Q: What does r2SCAN+rVV10 give for the etch step (*O)2Si(OH)2 + H2O(g) → (*O)Si(OH)3 + *OH (H2O breaking the Si-O back bond, with a neighbouring group of the surface as the proton's relay) on a-SiO2 with 4.1 OH/nm² (at a site where one Si atom starts bonded to O at 1.60, O at 1.63, O at 1.64, O at 1.64 Å, 1.45 nm² cell) (remark: one patch of a glass that a learned potential made; one site of one small amorphous model; the surface is metastable, as it has a lower form)?
A: The equilibrium length of the newly formed Si-O bond in the optimized product structure is 1.64 angstrom, the length of the new O-H bond in the product (shorter of two) is 0.96 Å and the length of the new O-H bond in the product (longer of two) is 0.97 Å.

Q: What does r2SCAN+rVV10 give for the etch step (*Si)3Si(CH3) + H2O(g) → (*Si)2Si(CH3)(OH) + *SiH (H2O breaking the Si-Si back bond) on fully CH3-capped Si(111) (1:1 ratio of CH3 to top-layer Si) (1.15 nm² cell)?
A: The Si–O distance of the newly created bond at the product geometry is 1.69 angstrom and the Si–H distance of the newly created bond at the product geometry is 1.50 angstrom.